First-principles data

[ωB97X-D3(BJ)] gas-phase ligand-exchange intermediate (reactants PtH3F3 + SiH4, products PtH4F2 + SiH3F), triplet, whose only reacting bonds are the old Pt-F and the new Si-F: d(Si–F) for the bond formed by the reaction = 1.65 Å, Mayer bond order of the new Si–F bond made by the reaction = 0.87